r2SCAN meta-GGA predicts that Y2MgIr (P4/mmm) has a calculated bandgap of 0.00 eV. HSE06 hybrid DFT gives NaLiRuO3 (C2/m) a calculated bandgap of 2.17 eV.